At the DFT (PBE) level, Cu2NiS3 (space group P-6m2, #187) shows a volume per atom of 16.6 Å3/atom.